Simulation summary

At the DFT (PBEsol) level, C2HfSi in Cm, monoclinic (applied [001]–[010] shear of +1.2%) shows a hole effective mass (harmonic mean over directions) of 1.128 m_0, an E_strained − E_unstrained of -0.014 meV per atom and a shear stress component of 0.004 GPa.

At the TPSS level, MgO2Sn in P2_1/m, monoclinic shows a hole effective mass (harmonic mean over directions) of 1.173 m_0.

According to DFT (r2SCAN), AlLa2O6Y in P4/mmm, tetragonal (remark: doubtful) has a hole effective mass (harmonic mean over directions) of 0.701 m_0.

At the PBE+D3(BJ) level, Zr2Se3S in Cm (+1% biaxial strain in the (100) plane, other dimensions held) (remark: doubtful: the gap is so narrow that the bands may be inverted) shows a hole effective mass (harmonic mean over directions) of 0.410 m_0.

According to GFN1-xTB (tight binding), ordered WS0.75Se1.25 in P3m1, trigonal has a hole effective mass (harmonic mean over directions) of 0.772 m_0.

According to PBE+D3(BJ), Hf2S8TiZr in P2/m, monoclinic (applied [010]–[001] shear of +2.25%) has a hole effective mass (harmonic mean over directions) of 0.545 m_0, an E_strained − E_unstrained of 0.424 meV per atom and a shear stress component of 0.320 GPa.

At the DFT (PBE) level, C6Si5Sn in P3m1, trigonal (+2.25% (0001) biaxial strain) shows a hole effective mass (harmonic mean over directions) of 0.633 m_0 and an average in-plane stress (σ_xx + σ_yy)/2 (tensile > 0) of 10.20 GPa.

According to DFT (PBEsol), rock-salt AgCl in Fm-3m, cubic has a hole effective mass (harmonic mean over directions) of 0.585 m_0.

According to DFT (PBEsol), AuCuO8Re2 in I-4, tetragonal (remark: doubtful) has a hole effective mass (harmonic mean over directions) of 2.737 m_0.

At the GLLB-SC level, H2O in P4_2nm, tetragonal (under uniaxial strain of +2.4% in the [001] direction) (remark: doubtful) shows a hole effective mass (harmonic mean over directions) of 3.148 m_0.

At the GLLB-SC level, hexagonal ILi (-0.75% (0001) biaxial strain) shows a hole effective mass (harmonic mean over directions) of 0.984 m_0.

At the DFT (PBE) level, GaMgO4Sc in R3m, rhombohedral (remark: doubtful) shows a hole effective mass (harmonic mean over directions) of 1.527 m_0.